Calculated properties

r²SCAN predicts that rhombohedral KSnAs in R3m, No. 160 has a formation enthalpy of -0.5 eV/atom.